Calculations on Mo2RuIr5Al4 (I4/mmm, No. 139) (uniaxially strained by -0.8% along [100]) with GGA-PBEsol (remark: without LO-TO splitting) yield a highest-frequency Γ mode without LO–TO splitting of 389 cm-1.

With GGA-PBEsol, we obtain for GeSi4 (Imm2) (remark: without LO-TO splitting) a highest-frequency Γ mode without LO–TO splitting of 496 cm-1.